RuTc₂C [P6₃/mmc] was studied in r2SCAN, where its density equals 10.76 g/cm³, its cohesive energy equals 6.58 eV/atom and its states at Fermi level equals 0.817 per eV per atom. Within linear response in PBEsol, TlPt₂Y₂ [P4/mbm] is found to have an electron-phonon coupling λ of 0.56. Within isotropic Eliashberg theory in PBEsol, Li2MgZn [Fm-3m] is found to have a superconducting temperature by isotropic Eliashberg theory of 0.9 K. Within r2SCAN+rVV10, PbNiC₄N₄ [P2/c] (remark: without LO-TO splitting) is found to have a top optical phonon of 2217 cm⁻¹.